H-covered Si(111), reaction H* + H* → H2(g) (recombinative desorption) at two neighbouring top atoms (Ge-H and Ge-H), 1.15 nm² cell
functional: transition-state theory on HSE06-D3(BJ)//r²SCAN+rVV10
remark: r2SCAN+rVV10 missed its lab check on barriers
common logarithm of the reaction rate constant over the barrier (s⁻¹) at T = 400 °C: 0.0
common logarithm of the reaction rate constant over the barrier (s⁻¹) at T = 600 °C: 3.2
common logarithm of the reaction rate constant over the barrier (s⁻¹) at T = 800 °C: 5.2
common logarithm of the reaction rate constant over the barrier (s⁻¹) at T = 1000 °C: 6.6

amorphous Ga-Zn oxide (Ga:Zn = 1:2), O atom (bonded to 1 Ga and 3 Zn at 1.87 to 2.01 Å), defect-free, quenched sample 2
functional: DFT (r2SCAN)
remark: such values missed their lab check; a learned potential made the glass
nuclear quadrupole coupling constant C_Q of ¹⁷O: 1.31 MHz
EFG asymmetry parameter η: 0.46

gaseous C2H6⁺, doublet, cation of: ethane
functional: ωB97X-D3(BJ)
shortest C–H bond distance: 1.086 Å
longest C–H bond length: 1.137 Å
C–C distance: 1.596 Å

anion dissociation (SbOBr3⁻ → SbBr3⁻ + O, gas phase)
functional: ωB97M-V//ωB97X-D3(BJ)
remark: not checked against measurements
dissociation energy at 0 K: 3.43 eV

second intermediate in the aqueous cleavage of the Si-N bond of Si(NH2)2(OH)-NH2 (a cluster model of silicon nitride) by F⁻, 3 further explicit waters, etchant at 1 mol/L, associative path; at this point: adduct
functional: ωB97M-V/SMD//B3LYP-D4
Wiberg bond order between the central Si and the leaving N: 0.38
partial charge on the central Si from IAO population analysis: 1.80 e
partial charge on the leaving nitrogen from intrinsic atomic orbital analysis: -0.78 e
WBI(Si–F, new bond): 0.48

m-HfO2, oxygen vacancy defect complexed with a tin substitutional on hafnium, charge-state-specific ground-state geometry
functional: hybrid DFT (HSE06)
remark: the supercell may bias an open shell's anisotropy; not checked against measurements
ΔE_form at ε_vol = -1.5% (hydrostatic), q = -1, E_F at VBM: 107 meV
ΔE_form at ε_vol = +1.5% (hydrostatic), q = -1, E_F at VBM: -106 meV
change in defect formation energy at -2% biaxial strain in the (001) plane for charge state -1, with the Fermi level at the VBM: 179 meV
change in defect formation energy at +2% biaxial strain in the (001) plane for charge state -1, with the Fermi level at the VBM: -235 meV
ΔE^f (q = -1, E_F = E_v, σ ∥ [100], ε = -1%): 55 meV
ΔE^f (q = -1, E_F = E_v, σ ∥ [100], ε = +1%): -62 meV

a-InGaZnO4 obtained at a quenching rate of 270 K ps⁻¹, O atom (bonded to 2 In and 2 Zn; 3.42 Å from the defect) at interstitial H (charge +1; as a hydroxyl; nearest metals Ga at 2.3 Å, Ga at 2.5 Å, In at 3.2 Å, Ga at 3.4 Å and In at 3.5 Å)
functional: DFT (r2SCAN)
remark: such values missed their lab check; a learned potential made the glass; includes a lasting rearrangement of the glass
nuclear quadrupole coupling constant C_Q of ¹⁷O: 3.09 MHz
EFG asymmetry parameter η: 0.81

AlMe adsorbed on bare Cu(111), undissociated, 1.14 molecules/nm²
functional: RPBE
shortest adsorbate–surface Al–Cu distance: 2.45 Å

a-InGaZnO (In:Ga:Zn = 1:1:2), In atom (bonded to 6 O; 2.71 Å from the defect) at interstitial H (charge +1; as a hydroxyl; nearest metals Zn at 2.2 Å, Zn at 2.4 Å, Zn at 2.5 Å, Ga at 2.5 Å and In at 2.7 Å)
functional: DFT (r2SCAN)
remark: not checked against measurements; a learned potential made the glass; without the cell's charged background, about 0.2 eV higher per unit of positive charge; with the core hole its sign may differ
initial-state chemical shift of the In 1s binding energy from its mean in the defect-free film: 0.16 eV
initial-state indium 1s core-electron binding energy minus that of the same atom without the defect: 0.35 eV

H-terminated Si(100)-(2×1) (one H per dimer atom), etch step (*Si)2(*SiH)CH + HCl(g) → (*Si)2CH2 + *SiHCl (HCl breaking the C-Si dimer bond; C in place of the reacting Si atom), lateral cell size: 1.18 nm²
functional: HSE06-D3(BJ)//r²SCAN+rVV10 with a ωB97M-V cluster correction
remark: not checked against measurements
adsorption energy E_ads before reaction (negative = exothermic): -0.27 eV
reaction energy ΔE_r (product relative to isolated reactants): -1.84 eV

alpha-Si3N4, yttrium substitutional on silicon, substitutional on Wyckoff site 6c, surrounded by 4 nitrogen atoms at a mean 1.74 Å, atoms taken from and returned to the pure elements
functional: hybrid DFT (HSE06)
remark: a hybrid suits this metal reservoir poorly; not checked against measurements
formation energy for E_F in the middle of the band gap: 1.41 eV
favored charge state for the Fermi level at the gap center: -1 e
formation energy E_f of the defect with charge +2 for a Fermi level at the top of the valence band: 2.34 eV
formation energy E_f of the defect with charge +1 for a Fermi level at the top of the valence band: 2.64 eV
formation energy E_f of the defect with charge 0 for a Fermi level at the top of the valence band: 3.00 eV
formation energy E_f of the defect with charge -1 for a Fermi level at the top of the valence band: 4.47 eV

bare alpha-Al2O3 (0001), Cl atom (bonded to Si, and to Al of the surface) of intact adsorbed SiHCl3, coverage = 0.73/nm2
functional: r²SCAN+rVV10
remark: at best metastable, as a reacted form is lower; a bond of the surface opens
Cl–Si bond length: 2.36 Å
Cl(adsorbate)-Al(surface) bond distance: 2.24 Å
z coordinate relative to the highest non-hydrogen atom of the slab without adsorbate: 2.4 Å

gaseous PtO(OH)⁻, triplet, anion of: hydroxooxoplatinum
functional: PBE0-D3(BJ)//ωB97X-D3(BJ)
remark: the singlet is spin-contaminated, so the true gap is probably about twice this
relative electronic energy of the singlet (triplet = 0): 0.29 eV

vacancy-compensated Sr-doped Pca2₁ HfO2, Sr on 3.12% of cation sites and vacancies on 1.56% of O sites, (111) film, in-plane biaxial strain 0%, a single quasi-random Hf31SrO63 configuration
functional: r²SCAN+rVV10
volume per cation: 33.36 Å3
average polar anion displacement relative to the fluorite structure: 0.282 Å
mean in-plane stress (tensile positive): 0.0 GPa

cubic Rh (#225), unsupported 2.29-nm-thick nanosheet with (110) faces, made, [001] transport, 17 ML slab, 300 K
functional: DFT (r2SCAN)
remark: not checked against measurements; magnetic here, unlike the bulk, perhaps spuriously; functionals differ widely on its moments
ballistic conductance divided by width (G_b/W): 46.6 G₀/nm
ballistic conductance per unit area: 1.58 ×10¹⁵ S/m²
ballistic G/A as a fraction of the bulk value: 0.665
conductivity normalised by its bulk value at the same constant τ: 0.468
majority-spin fraction of the ballistic conductance: 60 %

gas-phase reaction Al(N(CH3)2)2I → Al(N(CH3)2)(CH3N)I + CH3
functional: r²SCAN+rVV10//PBE0-D3(BJ)
remark: not checked against measurements
reaction enthalpy at 298 K: 327.0 kJ/mol

gas-phase reaction SeH(OSiMe3) → SeH + OSiMe3
functional: PBE0-D3(BJ)
length of the Se-O bond to the dissociating ligand before dissociation: 1.792 Å
sum of Wiberg-Mayer bond orders to the leaving ligand: 0.88
relaxed force constant (1/compliance constant) of the scissile bond: 357 N/m
Bader fragment charge of the leaving ligand before dissociation: -0.48 e
electronic dissociation energy with fragments kept at their geometries in the reactant: 275 kJ/mol

gas-phase ion-pair formation e⁻ + nPr → CH3CH2CH⁺ (rearranged) + H⁻ + e⁻, parent molecule: propyl radical
functional: B2GP-PLYP-D3(BJ)//ωB97X-D3(BJ)
remark: not checked against measurements
thermochemical onset at 0 K: 10.36 eV

wurtzite AlN with Be on 18.8% of the cation sites and compensating vacancies on 6.25% of the N sites, stress-free, one quasi-random Al39Be9N45 cell, single domain
functional: DFT (PBEsol)
remark: not checked against measurements
piezoelectric coefficient e33: 1.47 C/m²
piezoelectric coefficient e31: -0.54 C/m²
piezoelectric coefficient e15: -0.27 C/m²
thin-film piezoelectric stress constant e31,f (clamped): -1.04 C/m²

α-cristobalite SiO2(101) surface with 4.9 single silanol groups per nm², band of the torsion of CH3 bonded to C (one mode per cell) at the reacting site after the step O-H* + Mo(NtBu)2(NMe2)2 → O-Mo(NtBu)2(NMe2)* + HNMe2, slab model with a cell area of 1.6 nm²
functional: DFT (PBEsol)
remark: not checked against measurements; the product may have lower forms; rough, from few k-points
in-plane infrared intensity I_x + I_y per cell: 6.8 km/mol

vacancy-compensated Mg-doped Pca2₁ Hf0.5Zr0.5O2, Mg on 3.12% of cation sites and vacancies on 1.56% of O sites, biaxially strained (-3%) (001) film, single Zr16Hf15MgO63 SQS, coherent polarization reversal, O-crossing path through Pbcm (cation planes traversed)
functional: DFT (r2SCAN)
remark: not checked against measurements
energy barrier to polarisation reversal, ΔE_b: 115.1 meV per formula unit
energy of the polarization-reversed state with respect to the starting state, for a fixed dopant arrangement: 0.9 meV per formula unit
half the switched polarization along c: 65.0 μC/cm2

reaction TiBr4* + SiH3* → TiBr3* + SiH3Br* on Si-terminated TiSi(210) (axes b < c < a)
functional: optB88-vdW//rev-vdW-DF2
remark: the same calculation in rev-vdW-DF2 missed its lab check; a lower minimum lies just before the saddle
transition-state energy relative to the separately adsorbed reactants: 0.70 eV

gas-phase reaction Ba(NMe2)2 → Ba(NMe2) + NMe2
functional: a collision-limit estimate on PBE0-D3(BJ)
remark: not checked against measurements
log10 of an upper bound on the high-pressure rate constant in s⁻¹ at 200 °C: -8.4
log10 of an upper bound on the high-pressure rate constant in s⁻¹ at 300 °C: -3.6
log10 of an upper bound on the high-pressure rate constant in s⁻¹ at 400 °C: -0.3

Sn(OH)3 + H channel of gas-phase SnH(OH)3 dissociation
functional: B2GP-PLYP-D3(BJ)//ωB97X-D3(BJ)
remark: not checked against measurements
bond dissociation energy (BDE) at 0 K: 2.96 eV

the aqueous cleavage of the Si-N bond of Si(NH2)2(OH)-NHSiH3 (a cluster model of silicon nitride) by acid hydrolysis with H3O⁺, no further explicit waters, etchant at 1 mol/L, associative path
functional: ωB97M-V/SMD//B3LYP-D4
remark: this method missed its lab check; with so few waters the separated reactants lie too high, so the etchant seems too reactive
Gibbs free energy of the product complex relative to the separated reactants at 25 °C: -109.5 kJ/mol

ZrO2 in its polar orthorhombic Pca2₁ form with Ge replacing 12.5% of the cations, the dopants placed on neighbouring sites, no applied stress or strain, modeled with a Zr28Ge4O64 cell
functional: r²SCAN+rVV10
mean Bader net atomic charge on germanium: 2.53 e
mean Bader net atomic charge on zirconium: 2.69 e
mean Bader net atomic charge on oxygen: -1.33 e

cubic diamond (C), lithium on a lattice site, charge state 0, 3 unpaired spins
functional: DFT (r2SCAN)
remark: rough, as an atom is too loosely held to be harmonic
on-site force constant of Li along the softest direction: 12.1 eV/Å²
middle eigenvalue of the on-site force-constant matrix of Li: 12.1 eV/Å²
on-site spring constant k_max of lithium in the direction of greatest stiffness: 16.3 eV/Å²

gaseous VO2Br⁻, doublet, anion of: bromodioxovanadium
functional: ωB97X-D3(BJ)
distance from central V to ligand O: 1.622 Å
V–Br distance: 2.449 Å
Br–V–O valence angle: 121 °
O–V–O valence angle: 118 °

Co(OH) + O channel of gas-phase CoO(OH) dissociation
functional: ωB97M-V//ωB97X-D3(BJ)
remark: not checked against measurements; unsure, as CCSD(T) disagrees; spin-contaminated
bond dissociation energy (BDE) at 0 K: 4.11 eV

bare (100) face of TiN, N atom (bonded to 2 C and Ta; N-C 1.44 to 1.46 Å, N-Ta 2.05 Å) of intact adsorbed Ta(NMe2)5, coverage = 0.86/nm2
functional: PBEsol ΔSCF on r²SCAN+rVV10 geometries
remark: its lab check passed, but had no case like this; the hole is probably overscreened in this small cell
N 1s BE (vs. E_F, one-point calibration to experiment): 398.75 eV
ΔE_B(N 1s) relative to the substrate line: 1.32 eV

W(001)/orthorhombic Hf0.5Zr0.5O2/W(001) stack, model's only Hf atom bonded to four O and two W in the orthorhombic Hf0.5Zr0.5O2 in a stack
functional: PBEsol on r²SCAN geometries
remark: atoms' shifts narrowly missed their lab check; one small model of the interface; the shift's zero is unsure by a few tenths of an eV; the frozen core made Hf's shifts 21% too large in test molecules
initial-state Hf 4f binding-energy shift (relative to the mean line 3 to 5.5 Å from the metal in the orthorhombic Hf0.5Zr0.5O2): -0.49 eV

elementary step AlClF* + * → AlCl* + F* on RuAl(100) with Al termination
functional: harmonic transition-state theory on r²SCAN+rVV10//rev-vdW-DF2
remark: the same calculation in rev-vdW-DF2 missed its lab check on barriers
log10 of the forward rate coefficient in s⁻¹ at 200 °C: 4.2
log10 of the forward rate coefficient in s⁻¹ at 300 °C: 5.7
log10 of the forward rate coefficient in s⁻¹ at 400 °C: 6.8
log10 of the reverse rate coefficient in s⁻¹ per surface site at 300 °C, for unit coverages of the reacting species: 10.0